Computed values

Q: What does PBEsol give for a neutral missing Si atom (v(Si)) (site 1 of 2) in orthorhombic Pt2GeSi in #26 (32-atom host supercell)?
A: The D(E) averaged from about 0.4 eV below to about 0.4 eV above EF is 0.255 states/eV per atom.

Task: estimate the r²SCAN result for a Zn-for-Au substitution (Zn(Au)) in rhombohedral Sc4Ir2Au in #166 (1/4 substitution).
Answer: D(E) averaged from about 0.4 eV below to about 0.4 eV above EF 0.564 states/eV per atom

Q: What does r²SCAN give for a Pb-for-Ge substitution (Pb(Ge)) in monoclinic copper germanium telluride (Cu2GeTe3) in #9 (1/6 substitution)?
A: The D(E) averaged from about 0.4 eV below to about 0.4 eV above EF is 0.252 states/eV per atom.

Q: What does HISS give for Ta at a substitutional site (Ta(Ag)) in hcp silver (1/36 substitution)?
A: The D(E) averaged from about 0.4 eV below to about 0.4 eV above EF is 0.287 states/eV per atom.

Task: estimate the HISS result for cubic ZrNi4In in #216.
Answer: D(E) averaged from about 0.4 eV below to about 0.4 eV above EF 0.547 states/eV per atom

Task: estimate the GFN1-xTB (tight binding) result for an As-for-S substitution (As(S)) (site 1 of 7) in trigonal Nb2Mo2S7Se in #156 (1/21 substitution) (remark: doubtful: it relaxed to a cell whose proportions differ from the given one's by over 8%).
Answer: D(E) averaged from about 0.4 eV below to about 0.4 eV above EF 0.611 states/eV per atom

Q: What does r2SCAN+D3(BJ)-ATM give for a neutral Zn vacancy in Hf5Zn in P4/mmm (24-atom cell)?
A: The D(E) averaged from about 0.4 eV below to about 0.4 eV above EF is 1.055 states/eV per atom.

Task: estimate the r²SCAN result for a neutral missing Mo atom (Va(Mo)) in tetragonal VMo2 in #139 (27-atom host supercell).
Answer: D(E) averaged from about 0.4 eV below to about 0.4 eV above EF 0.716 states/eV per atom

Q: What does r2SCAN+rVV10 give for a Cu-for-Ni substitution (Cu(Ni)) in tetragonal Ru3IrNiAl5 in #99 (1/4 substitution)?
A: The D(E) averaged from about 0.4 eV below to about 0.4 eV above EF is 0.437 states/eV per atom.

Q: What does r²SCAN give for a neutral Y-on-Al antisite (Y(Al)) (5-fold site) in orthorhombic Y2PdAuAl4 in #38 (32-atom host supercell)?
A: The D(E) averaged from about 0.4 eV below to about 0.4 eV above EF is 0.332 states/eV per atom.

Task: estimate the PBEsol+SOC result for NbFeGe in Pnma.
Answer: D(E) averaged from about 0.4 eV below to about 0.4 eV above EF 0.799 states/eV per atom

Q: What does r²SCAN give for monoclinic Sc2Pd3PtZn3 in #8?
A: The D(E) averaged from about 0.4 eV below to about 0.4 eV above EF is 0.330 states/eV per atom and the mixing enthalpy with respect to C2/m Sc2Pt4Zn3 and C2/m Sc2Pd4Zn3 is -10.28 meV atom⁻¹.

Q: What does r2SCAN+SOC give for a neutral missing Pt atom (v(Pt)) (next to 3 Au, 6 Cu and 3 Pt) in monoclinic Pt3Au2Cu4 in #12 (36-atom host supercell)?
A: The D(E) averaged from about 0.4 eV below to about 0.4 eV above EF is 0.442 states/eV per atom.

Q: What does N12 give for a neutral missing Ni atom (Va(Ni)) in orthorhombic VMnIrNi in #47 (32-atom host supercell) (remark: doubtful)?
A: The D(E) averaged from about 0.4 eV below to about 0.4 eV above EF is 1.006 states/eV per atom, the DOS spin polarization near EF is -14.32 %, the M_tot per cell is 15.38 Bohr magnetons and the largest local spin magnetic moment μ_spin is 2.519 Bohr magnetons.

Q: What does mBEEF give for Nb2AlC MAX phase in P63/mmc?
A: The D(E) averaged from about 0.4 eV below to about 0.4 eV above EF is 0.347 states/eV per atom.

Q: What does r²SCAN give for a neutral O interstitial defect (O(i)) in tetragonal Mo6PtAl in #115 (32-atom host supercell)?
A: The D(E) averaged from about 0.4 eV below to about 0.4 eV above EF is 0.618 states/eV per atom.